{"formula": "α-quartz SiO₂", "case": "substitutional F on the O site adjacent to substitutional C on the Si site, net spin 0 μB at charge +1 and 1 μB at charge 0, in a metastable form at charge +1", "xc": "hybrid DFT (HSE06)", "remark": "it has rearranged away from the named sites; such values missed their lab check", "Franck–Condon energy E_FC in final charge state +1, from the ground-state geometry of initial charge state 0 [eV]": 2.58, "Huang–Rhys factor in charge state +1, starting from the geometry of charge state 0": 41, "accepting-mode phonon energy ħΩ for charge state +1, along the +1/0 configuration coordinate [meV]": 59, "Franck–Condon energy E_FC in final charge state 0, from the ground-state geometry of initial charge state +1 [eV]": 2.00, "Huang–Rhys factor in charge state 0, starting from the geometry of charge state +1": 28, "accepting-mode phonon energy ħΩ for charge state 0, along the +1/0 configuration coordinate [meV]": 67}